Simulation summary

monoclinic strontium manganese oxide (Sr$_7$Mn$_6$O$_{19}$) in C2/m was studied in r²SCAN (on a learned potential's structures, which DFT didn't relax again where its forces were small, with any size correction from that potential's own relaxations) (remark: here with no correction for the supercell's size), where its diffusion barrier of oxygen vacancies along the easiest route equals 0.91 eV.